Computed values

[GGA-PBEsol] Ti2ZrC (space group P63/mmc), on the lattice of Ti2AlC: electronic DOS in a window of about ±0.2 eV centered on the Fermi energy = 0.612 states/eV per atom